Computed values

GeSi3 (space group R-3m)
functional: GFN1-xTB (tight binding)
DOS within ~0.4 eV of E_F: 0.717 states/eV per atom

Cu4Co (space group C2/m, no. 12)
functional: EAM (force field)
mean atomic volume: 11.7 Å3/atom

Cd5S4Se (space group Imm2)
functional: PBE
formation energy from the elements: -0.67 eV atom⁻¹

AgCuIn2S4 (space group I-4), neutral Ag vacancy, 32-atom cell, from the pure elements
functional: PBE
ΔE_f: 0.75 eV

Zr3HfSi4Se4 (space group I4mm, no. 107)
functional: PET-OMAD-S+D3(BJ) (machine-learned potential)
B_0: 124 GPa

VCr2O4 (space group Fd-3m, no. 227)
functional: r2SCAN
DOS within ~0.4 eV of E_F: 0.363 states/eV per atom
degree of spin polarisation around E_F: 84.88 %
maximum spin magnetic moment on a single atom: 3.173 μ_B

AlInAsSb (space group R3m, no. 160)
functional: PBE
lattice parameter a: 4.395 Å
c-axis length: 21.41 Å

ZnMg2Cl6, Br atom occupying a Cl lattice site (Br_Cl) (next to 1 Mg and 2 Zn) in a sheet, 1 in 18
functional: HSE06@PBE
calculated largest E_g near the Fermi energy: 5.959 eV
calculated HOMO-LUMO gap: 5.959 eV

ordered AlP0.2As0.8 (space group R3m, no. 160), neutral As on the Al site (As_Al) (site 2 of 5), 40-atom cell
functional: PBEsol
average displacement of first-nearest-neighbor atoms away from the defect site: 0.111 Å
maximum displacement of a host atom from its unrelaxed position: 0.125 Å

SnGe3SSe3 (space group R3m, no. 160), neutral Sn vacancy defect (v_Sn), 32-atom cell, from the pure elements
functional: TPSS
remark: doubtful: it includes the strain energy of another functional's geometry
ΔE_f: 0.81 eV

PdNiSi2 (space group Pmc21)
functional: r2SCAN
DOS within ~0.4 eV of E_F: 0.262 states/eV per atom

PdCuFe2N (space group P4/mmm, no. 123)
functional: WC
DOS within ~0.4 eV of E_F: 0.773 states/eV per atom
degree of spin polarisation around E_F: -66.80 %
maximum spin magnetic moment on a single atom: 2.513 μ_B

(1 0 0) AlNaSi surface (space group P4/nmm, no. 129), 6.1 Å film
functional: LDA
DOS within ~0.2 eV of E_F: 0.292 states/eV per atom

Al2Ga2In4Sb3As5 (space group Pm, no. 6)
functional: LDA
crystal density: 5.333 g/cm3
average distance from each atom to its closest neighbor: 2.541 Å
lattice parameter a: 7.362 Å
lattice constant b: 4.240 Å
c-axis length: 14.10 Å
angle β between the conventional lattice vectors a and c: 99.97 °

Si2CSn (space group I-42d, no. 122)
functional: LDA
formation energy from the elements: 0.32 eV atom⁻¹

ZnSiCS, (11-20) film, about 8 Å thick (on the ordered crystal's own axes), with Te for the outermost S
functional: HSE06@PBE
calculated energy band gap: 1.46 eV

ordered LiBr0.25Cl0.75 (space group Pm-3m, no. 221)
functional: LDA
mean atomic volume: 16.3 Å3/atom

Li3Sb (space group Fm-3m), (110) surface, 9.3 Å film
functional: TPSS
IP: 3.81 eV
measured: Li3Sb (α, Na3As type, P63/mmc): ionisation energy = 3.9 eV (photoemissive threshold)

BiSbTe3 (space group C2/m, no. 12), 2D sheet, 1 layer
functional: MACE-MPA-0+D3(BJ) (machine-learned potential)
cleavage energy E_cl: 0.49 J m⁻²

(0 0 1) BiNaSe2 surface (space group Fd-3m, no. 227), 6.0 Å film
functional: HSE06@PBE
calculated minimum direct energy gap: 2.305 eV

CdI2-type HfSe2, 2D sheet, 4 layers
functional: PBE+D3(BJ)
remark: doubtful
m_h* (harmonic average over directions): 0.181 m_0

Si6Ge2CSn3 (space group Cm)
functional: LAK
remark: doubtful: it includes the strain energy of another functional's geometry
formation energy from the elements: 0.38 eV atom⁻¹

AlBNP (space group P3m1), neutral N vacancy, 36-atom cell
functional: PBE+D3(BJ)
average displacement of first-nearest-neighbor atoms away from the defect site: 0.029 Å
maximum displacement of a host atom from its unrelaxed position: 0.241 Å

Lu3ScGa2Al2O12 (space group R3)
functional: PBE
B_0: 150 GPa